Task: estimate the rev-vdW-DF2 result for the Cu_Rh defect 4.3 Å beneath the Al/Rh-terminated (110) surface of RhAl.
Answer: vertical offset of Cu above the highest atoms of the clean substrate -4.31 Å, off-site displacement of Cu 0.03 Å, distance from the copper atom to its nearest aluminum neighbor 2.60 Å, distance from the copper atom to its nearest rhodium neighbor 2.91 Å, q_Bader(Cu) -0.72 e and maximum displacement of the host atoms 0.03 Å

Q: What does rev-vdW-DF2 give for one Cu atom filling a monovacancy 4.6 Å beneath the Ta(110) surface?
A: The vertical offset of Cu above the highest atoms of the clean substrate is -4.59 Å, the off-site displacement of Cu is 0.01 Å, the distance from the copper atom to its nearest tantalum neighbor is 2.83 Å, the q_Bader(Cu) is -0.68 e and the maximum displacement of the host atoms is 0.07 Å.

Task: estimate the rev-vdW-DF2 result for one Cu atom filling a monovacancy 2.5 Å beneath the Mo(111) surface.
Answer: vertical offset of Cu above the highest atoms of the clean substrate -2.53 Å, off-site displacement of Cu 0.08 Å, distance from the copper atom to its nearest molybdenum neighbor 2.59 Å, q_Bader(Cu) -0.30 e and maximum displacement of the host atoms 0.06 Å

Task: estimate the rev-vdW-DF2 result for the Cu_Si defect 5.0 Å beneath the Ni/Si-terminated (010) surface of NiSi (axes b < a < c).
Answer: vertical offset of Cu above the highest atoms of the clean substrate -4.97 Å, off-site displacement of Cu 0.05 Å, distance from the copper atom to its nearest nickel neighbor 2.40 Å, distance from the copper atom to its nearest silicon neighbor 2.52 Å, q_Bader(Cu) 0.02 e and maximum displacement of the host atoms 0.15 Å

Task: estimate the rev-vdW-DF2 result for Si-terminated tetragonal MoSi2(112) with one Mo atom 1.1 Å below the surface replaced by Cu (remark: metastable, as a structure with a displaced host atom lies lower).
Answer: vertical offset of Cu above the highest atoms of the clean substrate -1.34 Å, off-site displacement of Cu 0.20 Å, distance from the copper atom to its nearest silicon neighbor 2.45 Å, q_Bader(Cu) -0.14 e and maximum displacement of the host atoms 0.31 Å

Task: estimate the rev-vdW-DF2 result for Cu in place of one Nb atom 3.3 Å below the Si-terminated NbSi2(10-12) surface.
Answer: vertical offset of Cu above the highest atoms of the clean substrate -3.52 Å, off-site displacement of Cu 0.28 Å, distance from the copper atom to its nearest silicon neighbor 2.49 Å, distance from the copper atom to its nearest niobium neighbor 2.99 Å, q_Bader(Cu) -0.08 e and maximum displacement of the host atoms 0.36 Å

Task: estimate the rev-vdW-DF2 result for Cu in place of one Ru atom in the top plane of the Ru(10-10) surface.
Answer: vertical offset of Cu above the highest atoms of the clean substrate 0.02 Å, off-site displacement of Cu 0.02 Å, distance from the copper atom to its nearest ruthenium neighbor 2.62 Å, q_Bader(Cu) 0.02 e and maximum displacement of the host atoms 0.04 Å